Calculated properties

Q: What does r2SCAN molecular dynamics give for the recoil ejection of AlO from the surface of O-modified Al(111) (21.8 O nm⁻² added to the bare surface) (recoil of 15.28 eV along the outward normal given to the entire AlO group with the ligands it shares with neighbours, 4 Al–Al, 3 Al–O and 2 O–Al surface bonds, Al 0.66 Å beneath the top atom, cell area 0.83 nm², 0 K, one trajectory)?
A: The perpendicular kinetic energy E⊥ of AlO at 6.63 fs is 13.62 eV, the perpendicular kinetic energy E⊥ of AlO at 13.69 fs is 11.33 eV, the perpendicular kinetic energy E⊥ of AlO at 20.09 fs is 9.21 eV, the perpendicular kinetic energy E⊥ of AlO at 28.7 fs is 6.67 eV, the perpendicular kinetic energy E⊥ of AlO at 39.49 fs is 4.44 eV and the perpendicular kinetic energy E⊥ of AlO at 50.92 fs is 3.14 eV.